Simulation summary

[DFT-r2SCAN] Sc8Hf3TaN12 [P63/mmc, #194], (10-12) surface: γ_surf = 3.14 J/m²
[DFT-r2SCAN] LiVO3 [Pbcn, #60]: atomic volume = 11.8 Å³/atom